Simulation summary

RbKSnSeS2 (P-1, no. 2) by r2SCAN+rVV10 → V/N 31.8 Å3/atom